Calculated properties

crystal & system & theory & remark & result \\
\hline
gaseous Fe(chd)(CO)3 & name: tricarbonyl(1,3-cyclohexadiene)iron & G0W0@ωB97X-D3(BJ)//ωB97X-D3(BJ) & not checked against measurements & BE of occupied level 25 (levels counted from the highest, degeneracies grouped) 26.5 eV; BE of occupied level 26 (levels counted from the highest, degeneracies grouped) 34.5 eV \\
gaseous Ni(acac) & name: (acetylacetonato)nickel & G0W0@ωB97X-D3(BJ)//ωB97X-D3(BJ) & not checked against measurements & BE of occupied level 25 (levels counted from the highest, degeneracies grouped) 19.2 eV; BE of occupied level 26 (levels counted from the highest, degeneracies grouped) 22.4 eV; BE of occupied level 27 (levels counted from the highest, degeneracies grouped) 23.8 eV; BE of occupied level 28 (levels counted from the highest, degeneracies grouped) 24.5 eV; BE of occupied level 29 (levels counted from the highest, degeneracies grouped) 31.3 eV \\
gaseous Ru(C6H6)(cod) & name: (benzene)(1,5-cyclooctadiene)ruthenium & G0W0@ωB97X-D3(BJ)//ωB97X-D3(BJ) & not checked against measurements & BE of occupied level 25 (levels counted from the highest, degeneracies grouped) 20.6 eV; BE of occupied level 26 (levels counted from the highest, degeneracies grouped) 21.2 eV; BE of occupied level 27 (levels counted from the highest, degeneracies grouped) 23.2 eV; BE of occupied level 28 (levels counted from the highest, degeneracies grouped) 23.7 eV; BE of occupied level 29 (levels counted from the highest, degeneracies grouped) 24.1 eV; BE of occupied level 30 (levels counted from the highest, degeneracies grouped) 25.1 eV \\
gaseous MoCl3(NEtMe) & name: trichloro(ethylmethylamido)molybdenum & G0W0@ωB97X-D3(BJ)//ωB97X-D3(BJ) & not checked against measurements & BE of occupied level 25 (levels counted from the highest, degeneracies grouped) 25.0 eV; BE of occupied level 26 (levels counted from the highest, degeneracies grouped) 28.5 eV \\
gaseous Ir(EtCp)2 & name: bis(ethylcyclopentadienyl)iridium & G0W0@ωB97X-D3(BJ)//ωB97X-D3(BJ) & not checked against measurements & BE of occupied level 25 (levels counted from the highest, degeneracies grouped) 20.2 eV; BE of occupied level 26 (levels counted from the highest, degeneracies grouped) 22.2 eV; BE of occupied level 27 (levels counted from the highest, degeneracies grouped) 24.5 eV; BE of occupied level 28 (levels counted from the highest, degeneracies grouped) 26.8 eV \\
gaseous Cr(CO)4(SMe2) & name: tetracarbonyl(dimethyl sulfide)chromium & G0W0@ωB97X-D3(BJ)//ωB97X-D3(BJ) & not checked against measurements & BE of occupied level 25 (levels counted from the highest, degeneracies grouped) 34.1 eV \\
gaseous Nb(NEt2)3 & name: tris(diethylamido)niobium & G0W0@ωB97X-D3(BJ)//ωB97X-D3(BJ) & not checked against measurements & BE of occupied level 25 (levels counted from the highest, degeneracies grouped) 22.5 eV; BE of occupied level 26 (levels counted from the highest, degeneracies grouped) 24.1 eV; BE of occupied level 27 (levels counted from the highest, degeneracies grouped) 26.8 eV; BE of occupied level 28 (levels counted from the highest, degeneracies grouped) 37.9 eV \\